F on the C site paired with Al on the Si site (F_C–Al_Si) in 4H-SiC (4H polytype, charge +1, spin 1/2, on the hexagonal site of Si and the quasi-cubic site of C, about Cs symmetry, nucleus: Si with 3 C at 1.83 to 1.85 Å, with the most spin, mean of 2 alike) was studied in DFT-HSE06 (remark: this charge is never the stable one; the isotropic part lacks core polarization), where its isotropic ²⁹Si hyperfine coupling a equals -108 MHz and its axial ²⁹Si hyperfine coupling b (A∥ = a + 2b) equals -32.7 MHz. S on Si's site next to Se on Si's site in diamond cubic Si (Fd-3m) (charge +1, spin 1/2, about C3v symmetry, nucleus: Si with 4 Si at 2.35 to 2.37 Å, 5.9 Å from the atom with the most spin, mean of 6 alike) was studied in DD-PBE0 on HSE06 geometries (remark: probably depends on the cell's size; sensitive to the k-mesh; the isotropic part lacks core polarization), where its isotropic ²⁹Si hyperfine coupling a equals -11.0 MHz and its axial ²⁹Si hyperfine coupling b (A∥ = a + 2b) equals -0.38 MHz.